First-principles data

AlF3, struck F lattice atom, 176-atom α-AlF3 supercell at 0 K, 2-fold Al-coordinated recoil atom, direction ≈ [10-10] + 3°, 49° to the nearest bond, b = 0.3 Å for the F atom 5.0 Å ahead, one trajectory, T_recoil = 29.7 eV / r²SCAN molecular dynamics / PKA displacement at t = 30.27 fs: 2.67 Å / PKA displacement at t = 45.41 fs: 3.20 Å / PKA displacement at t = 70.15 fs: 3.16 Å / PKA displacement at t = 101.1 fs: 3.50 Å / PKA displacement at t = 151.48 fs: 3.95 Å / PKA displacement at t = 226.79 fs: 4.40 Å
cubic AlAs (F-43m), struck Al lattice atom, PKA bonded to 4 As, 144-atom supercell, T = 0 K, recoil about 3° off [-1-1-1] and 68° from the direction to a bonded neighbor, impact parameter 2.1 Å with the As atom 4.2 Å ahead, single trajectory at a PKA energy of 9.09 eV / r²SCAN molecular dynamics / PKA displacement at t = 405.35 fs: 4.71 Å
hexagonal GaN (P63mc), struck Ga lattice atom, wurtzite, coordinated by 4 N, 192-atom supercell at 0 K, recoil direction about 3° from [11-20] and 33° from the direction to a bonded neighbor, impact parameter 0.2 Å with the Ga atom 3.2 Å ahead, single trajectory at a recoil energy of 74 eV / r²SCAN molecular dynamics (remark: the pseudopotentials are a few % off in the closest collision) / PKA displacement at t = 5.51 fs: 0.78 Å / PKA displacement at t = 7.94 fs: 1.09 Å / PKA displacement at t = 11.37 fs: 1.51 Å / PKA displacement at t = 17.04 fs: 2.07 Å / PKA displacement at t = 25.77 fs: 2.40 Å / PKA displacement at t = 38.92 fs: 2.50 Å
cubic GaP (F-43m), struck Ga lattice atom, PKA bonded to 4 P, 144-atom supercell, T = 0 K, recoil about 3° off [100] and 53° from the direction to a bonded neighbor, impact parameter 1.8 Å with the P atom 4.2 Å ahead, single trajectory at a PKA energy of 18.8 eV / r²SCAN molecular dynamics / PKA displacement at t = 6.01 fs: 0.43 Å / PKA displacement at t = 7.61 fs: 0.54 Å / PKA displacement at t = 12.57 fs: 0.88 Å / PKA displacement at t = 17.82 fs: 1.21 Å / PKA displacement at t = 27.12 fs: 1.77 Å / PKA displacement at t = 38.94 fs: 2.44 Å
WSe2, struck W lattice atom, 2H polytype, bonded to 6 Se, 150-atom cell at 0 K, r2SCAN+rVV10 lattice, recoil about 3° off [-1010] and 38° from a bonded neighbour, impact parameter 1.6 Å to the W atom 2.9 Å ahead, single trajectory at 42.8 eV recoil energy / r²SCAN molecular dynamics / PKA displacement at t = 98.83 fs: 2.92 Å / PKA displacement at t = 140.91 fs: 3.59 Å / PKA displacement at t = 210.98 fs: 4.00 Å / PKA displacement at t = 316.95 fs: 4.04 Å / PKA displacement at t = 474.49 fs: 3.38 Å / PKA displacement at t = 705.81 fs: 3.26 Å
MgO (Fm-3m), recoiling Mg atom, bonded to 6 O, 184-atom cell at 0 K, kicked along [-1 -0.88 -0.23], 42° from pointing at a bonded neighbour, on a line that passes 0.6 Å from the Mg atom 2.9 Å ahead, one trajectory after a recoil of 74 eV / r²SCAN molecular dynamics / PKA displacement at t = 3.25 fs: 0.78 Å / PKA displacement at t = 4.67 fs: 1.11 Å / PKA displacement at t = 7.12 fs: 1.64 Å / PKA displacement at t = 10.34 fs: 2.23 Å / PKA displacement at t = 15.16 fs: 2.75 Å / PKA displacement at t = 22.96 fs: 3.07 Å
Sb2Te3, struck Te lattice atom, tetradymite structure, PKA bonded to 6 Sb, 140-atom supercell at 0 K, r2SCAN+rVV10 lattice constants, recoil direction [0.09 0.91 -1 -0.23], 41° off the nearest bond direction, impact parameter 0.9 Å to the Te atom 4.3 Å ahead, single trajectory at a PKA energy of 17.2 eV / r²SCAN molecular dynamics / PKA displacement at t = 80.01 fs: 2.85 Å / PKA displacement at t = 119.78 fs: 3.28 Å / PKA displacement at t = 180.48 fs: 3.53 Å / PKA displacement at t = 262.98 fs: 4.27 Å / PKA displacement at t = 397.98 fs: 4.00 Å / PKA displacement at t = 592.98 fs: 3.71 Å
hexagonal AlN (P63mc), struck Al lattice atom, wurtzite phase, 106 eV PKA bonded to 4 N, 192 atoms, T = 0 K, launched ~3° off [000-1] and 69° off the vector to a bonded neighbor, aimed to miss the N atom 3.1 Å ahead by 0.2 Å, one MD run / r²SCAN molecular dynamics / PKA displacement at t = 405.61 fs: 4.78 Å